First-principles data

At the MACE-MPA-0 (machine-learned potential) level, RhCo3Ir5 (Imm2) shows a bulk modulus B0 of 299 GPa.
At the PET-MAD-S 1.6 (machine-learned potential) level, MgCaLiNaBr₆ (R3) shows a bulk modulus B0 of 24 GPa.
According to MACE-MPA-0 (machine-learned potential), YNbN2O (Pmc21) has a bulk modulus B0 of 118 GPa.
At the rVV10 level, Hf₂PSe₂ (R-3m) shows a bulk modulus B0 of 51 GPa.
According to SevenNet-l3i5 (machine-learned potential), CoLiNa₂H₆ (Fm-3m) has a bulk modulus B0 of 60 GPa.
At the DFT (r2SCAN) level, Bi₂Rb₂O₅ (P1) (remark: doubtful: a reported test of magnetic order or of stability may not show what is said of it) shows a bulk modulus B0 of 28 GPa.
At the rVV10 level, SnMnS₄ (P2/m) shows a bulk modulus B0 of 42 GPa.
At the rVV10 level, Ge₂BiGaTe₅ (R3m) shows a bulk modulus B0 of 31 GPa.